According to r2SCAN, a Si dangling bond (backed by two O and one Si) with added F near the interface of SiO2 on Si(111) (within non-crystalline SiO2, 1.4 Å from interface no. 1) (remark: one site in one model; the site was built around H, so may be tight; a lower structure may be missing; not checked against measurements) has a fluorine binding energy at εF = ε_VBM(Si), taking interstitial F at a depth of 7.5 Å in Si as the reference (positive when binding is favourable) of 3.37 eV, a binding energy Eb vs. F_i located 7.5 Å into the Si (EF at mid-gap of Si, positive = bound) of 4.07 eV and an Eb (relative to F_i at 7.5 Å depth in Si, EF = EC of Si, positive if bound) of 4.09 eV.